[HSE06 trap levels in a multiphonon trap-assisted tunnelling and Tsu-Esaki device model] F on a 3-fold site in a 4 nm HfO2 film over a 1.205 nm SiO2 interfacial layer with a +0.4 V dipole layer: log10 gate leakage (A/cm^2) = -5.24